Relaxed structures from a DFT study of the aqueous cleavage of the Si-O bond of Si-OH at a bridgehead of the cage Si(OSiH2O)3SiH (a cluster model of SiO2) by OH⁻; 3 further explicit waters

They can include metastable forms and fragments. Learned potentials proposed many of the starting structures.

The reactants' complex (15 H, 11 O and 5 Si atoms, charge -1, singlet), relaxed in B3LYP-D4 in a continuum of water:
31
pbc="F F F"
O 2.092 2.266 -0.452
Si 2.314 0.765 0.196
O 1.234 -0.272 -0.464
Si -0.39 -0.427 -0.739
O -0.922 -1.89 -0.561
O -0.64 0.211 -2.243
Si 0.069 1.155 -3.376
O 0.637 2.53 -2.666
Si 0.968 3.181 -1.204
O -0.398 3.19 -0.307
Si -1.604 2.231 0.27
O -1.09 0.671 0.304
O -2.406 -2.564 1.516
O 0.794 -3.685 0.358
O -0.921 -0.682 2.888
O 1.449 -2.209 2.655
H 2.112 0.862 1.654
H 3.672 0.308 -0.147
H -1.897 -2.305 0.69
H 1.211 0.448 -3.991
H -0.948 1.532 -4.375
H 1.465 4.544 -1.369
H -1.907 2.639 1.653
H -2.774 2.362 -0.621
H -3.321 -2.296 1.348
H 1.531 -3.746 -0.268
H 0.166 -3.013 -0.042
H -1.528 -1.377 2.536
H -0.886 -0.042 2.154
H 1.266 -2.745 1.851
H 0.651 -1.643 2.752

The products' complex (15 H, 11 O and 5 Si atoms, charge -1, singlet), relaxed in B3LYP-D4 in a continuum of water:
31
pbc="F F F"
O -2.971 -2.183 0.57
Si -2.581 -2.235 -1.03
O -1.612 -0.968 -1.394
Si -0.25 -0.181 -0.885
O 1.606 2.586 0.674
O -0.813 1.033 0.109
Si -2.191 1.405 0.923
O -2.641 0.123 1.853
Si -2.516 -1.502 1.983
O -0.961 -1.892 2.291
Si 0.569 -1.617 1.735
O 0.503 -1.235 0.146
O 0.671 0.327 -2.046
O 3.625 0.599 0.637
O 3.214 -0.412 -1.951
O 1.618 2.791 -2.079
H -1.88 -3.508 -1.295
H -3.822 -2.115 -1.816
H 0.766 2.096 0.729
H -1.902 2.546 1.809
H -3.28 1.698 -0.03
H -3.373 -1.982 3.064
H 1.144 -0.502 2.512
H 1.346 -2.86 1.888
H 1.213 1.872 -2.112
H 2.917 1.278 0.694
H 3.514 0.21 -0.26
H 3.247 -1.38 -1.985
H 2.24 -0.181 -2.014
H 0.939 3.383 -2.433
H 1.663 2.804 -0.288
